Crystal, Symmetry, Functional, Remark, Energy of formation [eV per atom]
Ag3PS4, Pmn2_1, r2SCAN, -, -0.28
ordered Zr2Ge0.5Si0.5, P4/mcc, r2SCAN, -, -0.83
LuAlH4F2, I4/mmm, PBEsol, -, -1.31
RhAgAuZn3, I4/mmm, AM05, doubtful: it includes the strain energy of another functional's geometry, -0.30